First-principles data

When a (010)-oriented slab of nickel gallium phosphide Ni2GaP (thickness: approx. 8 Å, indexing: ordered cell, substitution: Sb for outermost P) is calculated with HISS+SOC, the work function Φ is 4.88 eV.
When the (100) surface of HfGaAl (P4/nmm) (5.8 Å film) is calculated with DFT (r2SCAN), the work function Φ is 4.13 eV.
In experiments on Ir (fcc, Fm-3m), the work function is 5.27 eV. We ran DFT (r2SCAN) on the (311) surface of fcc Ir (Fm-3m) (13.9 Å film) and found that its work function Φ is 5.30 eV.
When monoclinic intermetallic Fe2Pt2PdNi(010) (Cm, #8) (7.6-Å-thick slab) is calculated with DFT (r2SCAN), the work function Φ is 4.86 eV.
We ran hybrid DFT (HSE06) on a (001)-oriented slab of Ti4CSb2 (around 14 Å in thickness, indices relative to the ordered structure's axes) and found that its work function Φ is 3.72 eV.
When tetragonal intermetallic FeCo5Zn2(100) (I4/mmm, #139) (7.9-Å-thick slab) is calculated with DFT-PBEsol, the work function Φ is 4.92 eV.
We ran r²SCAN+rVV10 on the (100) surface of FePtCu2 (I-4m2) (3.7 Å film) and found that its work function Φ is 4.75 eV.
We ran OFR2 on the (100) surface of CaRhBi2 (P4/nmm) (9.0 Å film) and found that its work function Φ is 3.69 eV.
When tetragonal intermetallic NbNi8(100) (I4/mmm, #139) (7.5-Å-thick slab) is calculated with DFT (r2SCAN) (remark: doubtful), the work function Φ is 4.64 eV.
We ran DFT (r2SCAN) on orthorhombic tantalum niobium tungsten silicide TaNbWSi6(100) (Fmm2, #42) (6.9-Å-thick slab) and found that its work function Φ is 4.07 eV.
When the (100) surface of YMnFeSi2 (I-4m2) (7.7 Å film) is calculated with DFT-PBEsol, the work function Φ is 4.22 eV.
We ran DFT-PBEsol on the (10-10) surface of MnNi5 (P-62m) (14.8 Å film) and found that its work function Φ is 4.63 eV.